{"compound": "PuOF (100)", "space_group": "P4/nmm, tetragonal", "system": "9.8 Å thick layer", "method": "PBEsol", "total magnetic moment per atom [Bohr magnetons per atom]": 1.67}
{"compound": "Sc3MnNi6Cu6", "space_group": "R3, rhombohedral", "method": "r²SCAN", "total magnetic moment per atom [Bohr magnetons per atom]": 0.26}
{"compound": "Ti2Co3Al", "space_group": "Cmmm, orthorhombic", "method": "r²SCAN", "total magnetic moment per atom [Bohr magnetons per atom]": 0.33}
{"compound": "SrMnRhGe2", "space_group": "I-4m2", "system": "(100) surface, 6.2 Å film", "method": "PBEsol", "total magnetic moment per atom [Bohr magnetons per atom]": 0.62}
{"compound": "YCo2Zn (11-20)", "space_group": "R3m, rhombohedral", "system": "6.0 Å thick layer", "method": "r²SCAN", "total magnetic moment per atom [Bohr magnetons per atom]": 0.65}
{"compound": "Li4IrO4 (110)", "space_group": "I4/m, tetragonal", "system": "10.1 Å thick layer", "method": "HSE06", "remark": "not the ground state; doubtful: two programs disagree under PBEsol", "total magnetic moment per atom [Bohr magnetons per atom]": 0.33}
{"compound": "Co2Pt2NiAl (110)", "space_group": "P4mm, tetragonal", "system": "5.7 Å thick layer", "method": "HSE03", "total magnetic moment per atom [Bohr magnetons per atom]": 0.89}
{"compound": "Hf2VZn", "space_group": "P4/mmm", "system": "(110) surface, 6.9 Å film", "method": "r²SCAN", "total magnetic moment per atom [Bohr magnetons per atom]": 0.63}
{"compound": "Ti2Nb2Mo2CoCu", "space_group": "P-4m2", "method": "WC", "total magnetic moment per atom [Bohr magnetons per atom]": 0.07}
{"compound": "Mn2AlSi", "system": "(100) surface slab, thickness: approx. 8 Å, indexing: ordered cell, substitution: In for outermost Al", "method": "HSE06", "total magnetic moment per atom [Bohr magnetons per atom]": 1.57}
{"compound": "Pt2Ni3Cu", "space_group": "P4/mmm, tetragonal", "method": "r²SCAN", "total magnetic moment per atom [Bohr magnetons per atom]": 0.48}
{"compound": "Ti5NiGa4 (101)", "space_group": "P4/mmm, tetragonal", "system": "11.0 Å thick layer", "method": "r²SCAN", "total magnetic moment per atom [Bohr magnetons per atom]": 0.17}
{"compound": "HfZr3Co4Ni4In4", "space_group": "P-43m, cubic", "method": "LDA", "total magnetic moment per atom [Bohr magnetons per atom]": 0.13}
{"compound": "EuCa6", "space_group": "R-3, rhombohedral", "method": "PBEsol", "total magnetic moment per atom [Bohr magnetons per atom]": 1.06}
{"compound": "MnFe2F8 (101)", "space_group": "I-42m, tetragonal", "system": "8.7 Å thick layer", "method": "BEEF-vdW", "remark": "not the ground state; doubtful: the result may owe much to the strain of another method's geometry", "total magnetic moment per atom [Bohr magnetons per atom]": 1.34}
{"compound": "Co4Ni", "system": "(110) surface slab, ≈8-Å-thick layer, film plane {210} in the underlying cubic frame", "method": "mBEEF", "total magnetic moment per atom [Bohr magnetons per atom]": 1.66}
{"compound": "VRu", "system": "(110) surface slab, approximately 13 Å thick, with Cu on the outermost Ru sites", "method": "r²SCAN", "total magnetic moment per atom [Bohr magnetons per atom]": 0.61}
{"compound": "Co3Cu2Al2", "space_group": "R3m", "system": "(11-20) surface, 5.2 Å film", "method": "PBEsol", "total magnetic moment per atom [Bohr magnetons per atom]": 0.68}
{"compound": "AgCoF4", "space_group": "Cmmm", "method": "vdW-DF2", "remark": "not the ground state", "total magnetic moment per atom [Bohr magnetons per atom]": 0.54}
{"compound": "CoNi4", "space_group": "I4/m", "system": "(001) surface, 6.9 Å film", "method": "r2SCAN+rVV10", "total magnetic moment per atom [Bohr magnetons per atom]": 0.97}
{"compound": "Mg2Cr2O7", "space_group": "C2/m, monoclinic", "method": "PBEsol", "total magnetic moment per atom [Bohr magnetons per atom]": 0.18}
{"compound": "Pt2Co3Cu3", "space_group": "C222", "method": "PBEsol", "total magnetic moment per atom [Bohr magnetons per atom]": 0.72}
{"compound": "Y8RuCu2", "system": "(110) surface slab, thickness: approx. 10 Å, indexing: ordered cell, substitution: La for outermost Y", "method": "PBEsol", "total magnetic moment per atom [Bohr magnetons per atom]": 0.02}
{"compound": "MnNi5 (010)", "space_group": "Cmmm, orthorhombic", "system": "5.2 Å thick layer", "method": "PBEsol", "total magnetic moment per atom [Bohr magnetons per atom]": 0.85}